| Crystal | Space group | Case | Functional | Remark | Result |
|---|---|---|---|---|---|
| wurtzite GaN | P63mc | Mn on Ga's site next to P on N's site, charge +1, Cs but nearly C3v symmetry, local vibrational mode: the 2nd highest of 3, in a phonon gap | r2SCAN | - | share of the mode's kinetic energy (on the defect's P) 0.74; share of the mode's kinetic energy (on a Ga 2.24 Å from the defect's P, the higher in share of 2 such) 0.13; share of the mode's kinetic energy (on a Ga 2.24 Å from the defect's P, the lower in share of 2 such) 0.09; angle of the motion from the c axis (for the defect's P) 87 degrees |
| bare monoclinic HfO2(-111) | - | surface O atom (bonded to 2 Hf, and to Sn of the adsorbate; 0.1 Å above the adsorbate-free surface's top heavy atom) beside intact adsorbed Sn(NMe2)4, coverage 0.76 per nm² | HSE06 ΔSCF on r²SCAN+rVV10 geometries | its lab check passed, but had no case like this | core-level O 1s binding energy (from the vacuum level of the adsorbate-free surface, calibrated to one measured line) 534.69 eV; core-level O 1s binding-energy shift (relative to the substrate's own line) -0.80 eV |
| Te-doped AlAs (F-43m, 6.8×10²⁰ cm⁻³, 3.12% of As sites substituted) | - | periodically repeated neutral dopants, lattice constants fixed at the undoped r2SCAN values, no SOC | LAK on r²SCAN geometries | not checked against measurements | shift of the valence band edge on doping (aligned at the host's cores) -0.049 eV; spectral weight kept by the valence band edge 100 %; share of the valence band edge on Te 2.7 %; shift of the conduction band edge on doping (aligned at the host's cores) -0.048 eV; spectral weight kept by the conduction band edge 99 %; share of the conduction band edge on Te 2.9 % |
| W substitution for Ni at the Σ11 (113)[1-10] symmetric tilt GB in fluorite NiSi$_{2}$ | - | most stable solute configuration, Γ = 1/0.72 atoms/nm² | r2SCAN | - | shortest W-Si distance from the solute 2.49 Å; Bader charge of the W solute 0.03 e; Voronoi volume of the W solute 14.3 Å³ |